Simulation summary

| compound | case | method | remark | result |
|---|---|---|---|---|
| hydroxylated (-111) surface of monoclinic ZrO2, with 4.5 bridging OH groups per nm² | reaction O-H* + Hf(MeCp)2Me(OMe) → O-Hf(MeCp)2Me* + MeOH (Hf(MeCp)2Me(OMe) = methoxo(methyl)bis(methylcyclopentadienyl)hafnium), slab cell with a surface area of 1.33 nm² | HSE06-D3(BJ)//r2SCAN+rVV10 | r2SCAN+rVV10 missed its lab check on barriers; a lower path may exist | apparent activation energy relative to the separated reactants -1.27 eV |
| amorphous Si3N4 with 4.3 NH2 and 4.3 NH per nm² | reaction N-H* + Ru(cymene)(chd) → N-Ru(cymene)(chd·H)* (Ru(cymene)(chd) = (1,3-cyclohexadiene)(p-cymene)ruthenium) at a full inhibitor layer of acetylacetone (enol) (bound by Hacac + NH2* → C5H7O2* + NH3; 3.4 per nm²), 1.16 nm² cell | HSE06-D3(BJ)//r2SCAN+rVV10 | not checked against measurements; from a constrained structure, not a true saddle; its edge-sharing tetrahedra may be unusually reactive; one patch of a glass that a learned potential made; the slab has a lower form | apparent activation energy relative to the separated reactants 5.32 eV; activation energy E_a referenced to the adsorbed state 6.15 eV; transition-state destabilization by the inhibitor (positive if raised), inhibited minus uninhibited surface at their respective best sites 4.68 eV |
| clean (0001) surface of ruthenium | reaction HfCl4 → HfCl3* + Cl* at a full inhibitor layer of CF3COOH (bound by CF3COOH → C2O2F3* + ½ H2; 6.3 per nm²), slab cell with a surface area of 1.57 nm² | r2SCAN+rVV10 | not checked against measurements; the inhibitors move aside, over an unknown barrier | apparent activation energy relative to the separated reactants 1.79 eV; activation energy E_a referenced to the adsorbed state 2.15 eV; transition-state destabilization by the inhibitor (positive if raised), inhibited minus uninhibited surface at their respective best sites 4.61 eV; energy of the adsorbed products relative to the separated reactants -0.63 eV |
| clean (110) surface of tungsten | reaction [C2H3O2]* + HfCp2Cl2 → Cl* + [C2H3O2]Hf(C5H5)2Cl* (HfCp2Cl2 = dichlorobis(cyclopentadienyl)hafnium) at a full inhibitor layer of acetic acid (bound by AcOH → C2H3O2* + ½ H2; 7.4 per nm²), slab cell with a surface area of 1.48 nm² | r2SCAN+rVV10 | not checked against measurements; from a constrained structure, not a true saddle | apparent activation energy relative to the separated reactants 4.89 eV; activation energy E_a referenced to the adsorbed state 5.45 eV |
| amorphous HfO2 with 6.7 OH per nm² | reaction [C6H5N]H* + Hf(OtBu)4 → [C6H5N]Hf(OtBu)3* + tBuOH (Hf(OtBu)4 = tetrakis(tert-butoxo)hafnium) at a full inhibitor layer of aniline (bound by aniline + OH* → C6H6N* + H2O; 4.2 per nm²), 1.19 nm² cell | ωB97M-V//r2SCAN+rVV10 | not checked against measurements; from a constrained structure, not a true saddle; one patch of a glass that a learned potential made; the products lie above the transition state | apparent activation energy relative to the separated reactants 1.40 eV |
| clean C54-TiSi2(001) | reaction MoCl5 → MoCl4* + Cl* at a full inhibitor layer of pyridine (bound by pyridine → C5H4N* + H*; 3.8 per nm²), less one molecule per cell,, slab cell with a surface area of 1.57 nm² | rev-vdW-DF2//r2SCAN+rVV10 | not checked against measurements; the inhibitors move aside, over an unknown barrier; the slab has a lower form | apparent activation energy relative to the separated reactants -3.77 eV; activation energy E_a referenced to the adsorbed state 0.28 eV; transition-state destabilization by the inhibitor (positive if raised), inhibited minus uninhibited surface at their respective best sites 3.03 eV |
| bare (100) face of TiN | reaction Mo(PhEt)2 → Mo(PhEt)* + PhEt* (Mo(PhEt)2 = bis(ethylbenzene)molybdenum) at a full inhibitor layer of 3-hexyne (bound by hexyne → C6H9* + ½ H2; 2.8 per nm²), less one molecule per cell,, slab cell with a surface area of 1.78 nm² | r2SCAN+rVV10 | not checked against measurements; a structure isn't fully relaxed; from a constrained structure, not a true saddle; the inhibitors move aside, over an unknown barrier | apparent activation energy relative to the separated reactants 0.74 eV; transition-state destabilization by the inhibitor (positive if raised), inhibited minus uninhibited surface at their respective best sites 0.76 eV |
| clean (110) surface of molybdenum | reaction Hf(MeCp)2Me(OMe) → Hf(MeCp)2(OMe)* + Me* (Hf(MeCp)2Me(OMe) = methoxo(methyl)bis(methylcyclopentadienyl)hafnium), slab cell with a surface area of 1.12 nm² | optB88-vdW//r2SCAN+rVV10 | r2SCAN+rVV10 missed its lab check on barriers | apparent activation energy relative to the separated reactants -1.42 eV |
| Si36N22C28H54 model of a-SiCN:H at 39 at% H | reaction Si-CH3 + HBr → Si-Br + CH4 of one molecule with one Si-CH3 bond, single typical site: bond length 1.86 Å, Si under attack with 2 N and 2 C neighbors, departing C with 3 H and 1 Si neighbors and angles to the bond of 110°, 110° and 113° | PBE0-D3(BJ) on r2SCAN+rVV10 geometries | barely checked against measurements; the glass is a bond-switching model; probably about 0.2 eV too low, to judge by coupled cluster on molecules; the highest of 2 saddles | ΔE‡ (relative to the separated gas molecule and glass) 0.99 eV; ΔE‡ relative to the molecule's lowest minimum beside the bond 1.21 eV |
| amorphous SiO2 with 4.1 OH per nm² | reaction O-H* + RuO4 → O-RuO3(OH)* at a full inhibitor layer of butyltrihydroxysilane (bound by Si(nBu)(OH)3 + H* → SiC4H11O2* + H2O; 2.8 per nm²), less one molecule per cell,, 1.45 nm² cell | r2SCAN+rVV10 | not checked against measurements; one patch of a glass that a learned potential made; the slab has a lower form | apparent activation energy relative to the separated reactants 0.55 eV; activation energy E_a referenced to the adsorbed state 1.29 eV; transition-state destabilization by the inhibitor (positive if raised), inhibited minus uninhibited surface at their respective best sites -0.09 eV; energy of the adsorbed products relative to the separated reactants 0.25 eV |
| a-WO3 with 4.1 OH/nm² (W native oxide model) | reaction O-H* + Ru(tmm)(CO)3 → O-Ru(CO)3(tmm·H)* (Ru(tmm)(CO)3 = tricarbonyl(trimethylenemethane)ruthenium) at a full inhibitor layer of (dimethylamino)trimethylsilane (bound by SiMe3(NMe2) + H* → SiC3H9* + C2H7N; 2.7 per nm²), slab cell with a surface area of 1.46 nm² | optB88-vdW//r2SCAN+rVV10 | not checked against measurements; a higher saddle may lie on the way; one patch of a glass that a learned potential made | apparent activation energy relative to the separated reactants 2.35 eV; activation energy E_a referenced to the adsorbed state 2.98 eV; transition-state destabilization by the inhibitor (positive if raised), inhibited minus uninhibited surface at their respective best sites 2.23 eV |
| Si0.5Ge0.5(100)-(2×1), with one Cl on each dimer atom | reaction Si2H6 → SiH2(SiH3)* + H* (opening one of the surface's Si-Ge bonds), 1.22 nm² cell | rev-vdW-DF2//r2SCAN+rVV10 | r2SCAN+rVV10 missed its lab check on barriers; a lower path may exist; one random arrangement of the alloy | apparent activation energy relative to the separated reactants 1.52 eV |
| bare Cu(111) | reaction [I]* + HfCl4 → Cl* + [I]HfCl3 at a full inhibitor layer of iodoethane (bound by EtI → C2H5* + I*; 2.7 per nm²), 1.48 nm² cell | rev-vdW-DF2//r2SCAN+rVV10 | not checked against measurements; from a constrained structure, not a true saddle; the products lie above the transition state; the top may be a constrained point on the way into the layer | apparent activation energy relative to the separated reactants -0.20 eV |
| amorphous Al2O3 with 7.2 OH per nm² | reaction O-H* + MoCl5 → O-MoCl4* + HCl at a full inhibitor layer of HCOOH (bound by HCOOH + OH* → CHO2* + H2O; 4.5 per nm²), 1.11 nm² cell | HSE06-D3(BJ)//r2SCAN+rVV10 | not checked against measurements; an unconfirmed saddle; one patch of a glass that a learned potential made; other bonds change too; the slab has a lower form | apparent activation energy relative to the separated reactants 0.65 eV; activation energy E_a referenced to the adsorbed state 2.12 eV; transition-state destabilization by the inhibitor (positive if raised), inhibited minus uninhibited surface at their respective best sites 2.09 eV |
| amorphous Ta2O5 with 4.7 OH/nm² | reaction [C4H9O3P]H* + Hf(NMe2)4 → [C4H9O3P]Hf(NMe2)3* + HNMe2 (Hf(NMe2)4 = tetrakis(dimethylamido)hafnium) at a full inhibitor layer of butylphosphonic acid (bound by BuPO3H2 + OH* → PC4H10O3* + H2O; 4.7 per nm²), less one molecule per cell,, slab cell with a surface area of 1.27 nm² | r2SCAN+rVV10 | not checked against measurements; one patch of a glass that a learned potential made; the reference layer relaxed to a lower form; the slab has a lower form | apparent activation energy relative to the separated reactants -0.90 eV; activation energy E_a referenced to the adsorbed state 0.00 eV; energy of the adsorbed products relative to the separated reactants -1.96 eV; reaction energy from the separated reactants to the separated products -1.37 eV |
| bare Al0.5Ga0.5N(10-10) surface | reaction NH3(g) → NH2* + H* (dissociative adsorption; NH2 goes to the Ga atom and H to the N atom) at two bonded surface atoms (bare Ga and bare N), lateral cell area of 1.27 nm² | ωB97M-V//r2SCAN+rVV10 | r2SCAN+rVV10 missed its lab check on barriers; one random arrangement of the alloy | TS energy vs. separated reactants -0.69 eV; reverse activation energy 1.43 eV |
| amorphous organosilicate dielectric (SiCOH) with a CH2 bridge fraction of 0.25 (model composition Si32C16O48H32) | reaction Si-C + H2 → Si-H + H-C of one molecule with one Si-C bond, single typical site: bond length 1.86 Å, Si under attack with 2 O and 2 C neighbors, departing C with 2 H and 2 Si neighbors and angles to the bond of 107°, 110° and 115° | PBE0-D3(BJ) on r2SCAN+rVV10 geometries | barely checked against measurements; the glass is a bond-switching model; other bonds change too; probably about 0.2 eV too low, to judge by coupled cluster on molecules | ΔE‡ (relative to the separated gas molecule and glass) 2.92 eV; ΔE‡ relative to the molecule's lowest minimum beside the bond 3.00 eV |
| a-As2Se3 | reaction As-As + H2O → As-OH + H-As of one molecule with one As-As bond, avg. over 3 typical bond sites | r2SCAN+rVV10 | barely checked against measurements; a learned potential made the glass; probably about 0.2 eV too low, to judge by coupled cluster on molecules; many such bonds gave no path; at some sites the attacked bond doesn't fully break; at some sites a higher saddle may lie on the way | ΔE‡ (relative to the separated gas molecule and glass) 1.85 eV; ΔE‡ relative to the molecule's lowest minimum beside the bond 2.31 eV |
| non-crystalline SiC hydrogenated to 42 at.% H (cell formula Si40C44H60) | reaction Si-Si + HCl → Si-Cl + H-Si of one molecule with one Si-Si bond, avg. over 3 typical bond sites | r2SCAN+rVV10 | barely checked against measurements; the glass is a bond-switching model; probably about 0.2 eV too low, to judge by coupled cluster on molecules; many such bonds gave no path | ΔE‡ (relative to the separated gas molecule and glass) 1.62 eV; ΔE‡ relative to the molecule's lowest minimum beside the bond 1.50 eV |
| P2O5-SiO2 glass with an atomic ratio Si:P of 8:1 (model composition Si32P4O74) | reaction P=O + NH3 → P(NH2)-OH of one molecule with one P=O bond, lowest identified by screening such bonds | r2SCAN+rVV10 | barely checked against measurements; the glass is a bond-switching model; probably about 0.2 eV too low, to judge by coupled cluster on molecules | ΔE‡ (relative to the separated gas molecule and glass) 1.10 eV |
| borophosphosilicate glass with three B and two P to 14 Si (modelled as Si28B6P4O75) | reaction Si-O + H2 → Si-H + H-O of one molecule with one Si-O bond, at one 1.61 Å bond picked as typical, with the attacked Si bonded to 4 O, and the leaving O to 2 Si at an angle of 137° to the bond | PBE0-D3(BJ) on r2SCAN+rVV10 geometries | barely checked against measurements; the glass is a bond-switching model; probably about 0.2 eV too low, to judge by coupled cluster on molecules | ΔE‡ (relative to the separated gas molecule and glass) 2.62 eV; ΔE‡ relative to the molecule's lowest minimum beside the bond 2.63 eV |
| amorphous Si2N2O slab bearing NH2 (1.7 nm⁻²), OH (3.4 nm⁻²) and NH (3.4 nm⁻²) | reaction N-H* + RuO4 → N-RuO3(OH)*, slab cell with a surface area of 1.18 nm² | optB88-vdW//r2SCAN+rVV10 | r2SCAN+rVV10 missed its lab check on barriers; its edge-sharing tetrahedra may be unusually reactive; one patch of a glass that a learned potential made; the slab has a lower form | apparent activation energy relative to the separated reactants 0.73 eV |
| amorphous TiO2 with 4.1 OH/nm² | reaction O-H* + Ru(EtCp)2 → O-Ru(EtCp)* + EtCpH (Ru(EtCp)2 = bis(ethylcyclopentadienyl)ruthenium) at a full inhibitor layer of bis(dimethylamino)dimethylsilane (bound by SiMe2(NMe2)2 + H* → SiC4H12N* + C2H7N; 2.0 per nm²), less one molecule per cell,, slab cell with a surface area of 1.46 nm² | rev-vdW-DF2//r2SCAN+rVV10 | not checked against measurements; from a constrained structure, not a true saddle; one patch of a glass that a learned potential made | apparent activation energy relative to the separated reactants 0.29 eV; activation energy E_a referenced to the adsorbed state 1.19 eV; transition-state destabilization by the inhibitor (positive if raised), inhibited minus uninhibited surface at their respective best sites -0.17 eV |
| 2×1-reconstructed Si(100) with both atoms of each dimer terminated by one H apiece | reaction Si-H* + MoCl5 → Si-MoCl4* + HCl at a full inhibitor layer of butylphosphonic acid (bound by BuPO3H2 + H* → PC4H10O3* + H2; 5.1 per nm²), less one molecule per cell,, slab cell with a surface area of 1.18 nm² | optB88-vdW//r2SCAN+rVV10 | not checked against measurements; a higher saddle may lie on the way; an unconfirmed saddle | apparent activation energy relative to the separated reactants 2.27 eV; activation energy E_a referenced to the adsorbed state 3.16 eV; transition-state destabilization by the inhibitor (positive if raised), inhibited minus uninhibited surface at their respective best sites 2.33 eV |
| SiN:H (Si-rich, amorphous, H content 13 at.%, model Si52N56H16) | reaction Si-H + HF → Si-F + H2 of one molecule with one Si-H bond, one 1.49 Å bond chosen for a low-energy final state, first coordination shell 1 H + 3 N around the attacked Si and 1 Si around the leaving H | r2SCAN on r2SCAN+rVV10 geometries | barely checked against measurements; the glass is a bond-switching model; probably about 0.2 eV too low, to judge by coupled cluster on molecules | ΔE‡ (relative to the separated gas molecule and glass) 1.20 eV; ΔE‡ relative to the molecule's lowest minimum beside the bond 1.26 eV |
| bare CoSi2(111) with the surface stacking sequence Si/Co/Si | reaction MoO2Cl2 → MoOCl2* + O*, slab cell with a surface area of 1.10 nm² | optB88-vdW//r2SCAN+rVV10 | r2SCAN+rVV10 missed its lab check on barriers; a higher saddle may lie on the way; other bonds change too | apparent activation energy relative to the separated reactants -1.94 eV |